compound & symmetry & system & method & remark & result \\
\hline
zincblende ZnS & - & H in an interstitial position (H$_\text{i}$), global-minimum configuration found for each charge state & r²SCAN & not checked against measurements & V$_{rel}$ (q = -1, E$_F$ = VBM) 3.5 Å³; V$_{rel}$ (q = -1, E$_F$ = CBM) -5.9 Å³; lower bound over defect orientations of the formation energy change per unit tensile biaxial strain in the (001) plane, charge -1, Fermi level at VBM -16 meV/%; biaxial strain coefficient of the defect formation energy ((001) plane, tensile positive), highest value over all orientations, charge state -1, Fermi energy at the valence-band edge -9 meV/%; rate of change of the formation energy with uniaxial-stress tensile strain along [110], q = -1, Fermi energy at the valence band edge, lowest value over orientations -18 meV/%; upper limit over orientations of the formation energy vs. tensile strain slope, uniaxial stress along [110], charge -1, Fermi energy at the valence band edge 9 meV/% \\
bare Ru(0001) & - & reaction Ru(tmm)(CO)3 → Ru(tmm)(CO)2* + CO* (Ru(tmm)(CO)3 = tricarbonyl(trimethylenemethane)ruthenium) at a full inhibitor layer of butylphosphonic acid (bound by BuPO3H2 → PC4H10O3* + ½ H2; 5.7 per nm²), 1.57 nm² cell, gas at 10 Pa & transition-state theory on rev-vdW-DF2//r2SCAN+rVV10 & not checked against measurements; a structure isn't fully relaxed; a surface atom is drawn up, over an unknown barrier; from a constrained structure, not a true saddle; other bonds change too; the final products' energy is unknown; the reference layer relaxed to a lower form; with estimated vibrations & log10 of the site-normalised net rate (s⁻¹) at 150 °C, parallel reactions not considered -67.0; log10 of the site-normalised net rate (s⁻¹) at 250 °C, parallel reactions not considered -54.4; log10 of the site-normalised net rate (s⁻¹) at 350 °C, parallel reactions not considered -45.9 \\
amorphous SiO2 with 4.1 OH per nm² & - & reaction O-H* + HfCp2Cl2 → O-Hf(C5H5)2Cl* + HCl (HfCp2Cl2 = dichlorobis(cyclopentadienyl)hafnium) at a full inhibitor layer of (dimethylamino)trimethylsilane (bound by SiMe3(NMe2) + H* → SiC3H9* + C2H7N; 2.8 per nm²), less one molecule per cell,, 1.45 nm² cell, gas at 10 Pa & transition-state theory on r2SCAN+rVV10 & not checked against measurements; one patch of a glass that a learned potential made; the slab has a lower form; with estimated vibrations & base-10 logarithm of the product desorption rate constant in s⁻¹ at 250 °C 12.5; log10 of the reaction probability at 250 °C -12.6 \\
gas-phase reaction Al(dmp)3 → Al(dmp)2 + dmp & - & dmp: 3-dimethylaminopropyl & a collision-limit estimate on ωB97M(2)//PBE0-D3(BJ) & not checked against measurements & log10(k∞,max/s⁻¹) at 200 °C -15.9; log10(k∞,max/s⁻¹) at 300 °C -9.3; log10(k∞,max/s⁻¹) at 400 °C -4.6 \\
Cu & Fm$\bar{3}$m, #225 & Mo substituting for Cu at an extrinsic stacking fault (ESF) on (111) & r²SCAN & not checked against measurements & E$_{seg}$ at the site nearest the fault plane, negative for binding 0.007 eV; segregation energy at the lowest-energy site near the fault (negative = bound) -0.005 eV \\
SiO2 on Si0.75Ge0.25(001) strained to Si & - & Si dangling bond (backed by two Si and one Ge, a centre of the Pb family) near the interface, 0.9 Å into the Si0.75Ge0.25 from interface 1, total charge 0, reaction: Si• + H2 → Si-H + H & RPBE + transition-state theory with a kT/h prefactor & one path at one site in one model; the released atom ends up bonded, not free; the same calculation in HSE06 missed its lab check & lg(k$_f$/s⁻¹), ZPE-corrected, at 125 °C -1.4; lg(k$_f$/s⁻¹), ZPE-corrected, at 400 °C 4.7 \\
GaEt3 adsorbed on hydroxylated β-Ga2O3(010), with 5.8 terminal OH and 5.8 bridging OH per nm² & - & coverage 0.73 per nm², intact & HSE06-D3//r2SCAN+rVV10 & not checked against measurements & binding energy to the surface (negative if bound) -1.26 eV \\
a-Si$_2$N$_2$O & - & reaction Si-O + NH3 → Si-NH2 + H-O of one molecule with one Si-O bond, local geometry of one 1.67 Å bond selected for low product-state energy: target Si linked to 2 O and 2 N, outgoing O to 2 Si with a bridging angle of 89° & transition-state theory on r2SCAN+rVV10 & not checked against measurements; a learned potential made the glass; a higher saddle may lie on the way; no tunnelling or back reaction & lg A at 900 °C (prefactor A in s⁻¹, incl. ZPVE contribution) 13.7 \\
otherwise H-saturated Si(110) surface & - & band of the Ge-H stretch of GeH bonded to two Ge and two Si (one mode per cell) at the reacting site after the step GeH3* → GeH* + H2(g) (at two bonded surface atoms (Ge-GeH3 and Ge-H)), 1.3 nm² surface cell & r2SCAN+rVV10 & the product may have lower forms & harmonic wavenumber 2036 1/cm; anharmonic frequency (Morse estimate) 1955 1/cm; vibrational wavenumber in the harmonic approximation with hydrogen exchanged for deuterium 1449 1/cm \\
Ti5Si3 & P63/mcm & Pt on Si's site & PBEsol on r2SCAN geometries & not checked against measurements; a lower electronic state may exist & solution energy of Pt relative to bulk Pt and bulk Si 0.65 eV \\
nickel silicide NiSi$_2$ & Fm$\bar{3}$m, #225 & decohesion between adjacent (111) planes, fluorite structure, cleaved between atomic layers 1.55 Å apart, both surfaces Si-terminated & r²SCAN & - & cleavage stress σ at an opening of 0.15 Å (unrelaxed) 17.1 GPa; cleavage stress σ at an opening of 0.3 Å (unrelaxed) 23.6 GPa; cleavage stress σ at an opening of 0.39 Å (unrelaxed) 24.7 GPa; cleavage stress σ at an opening of 0.45 Å (unrelaxed) 24.1 GPa; cleavage stress σ at an opening of 0.6 Å (unrelaxed) 20.7 GPa; cleavage stress σ at an opening of 0.8 Å (unrelaxed) 15.4 GPa \\
Si(001) with an overlayer of Si$_3$N$_4$ & - & Si atom (bonded to 1 O at 1.61 Å and 3 N at 1.67 to 1.77 Å; bonded to the added O; 1.7 Å into the amorphous Si3N4 from the interface) at an N dangling bond (backed by two Si) with O in place of the N (charge 0; 0.6 Å into the amorphous Si3N4 from the interface) in a stack & HSE06 ΔSCF & atoms' shifts narrowly missed their lab check; one small model of the interface; the frozen core made Si's shifts 12% too large in test molecules; includes this model's interface dipole & BE(Si 2p) − mean BE(Si 2p inside defect-free Si) 2.89 eV \\